First-principles data

compound  symmetry  functional  theoretical electronic band gap Eg with SOC included [eV]
YNiSb  P63/mmc  r2SCAN  0.00
Ta₄NbGe₃  No. 140  r2SCAN  0.00
Pt₃Bi₅Te  No. 10  r2SCAN+rVV10  0.00
Ba₂Hg₃Sb₂  No. 12  HSE06  0.00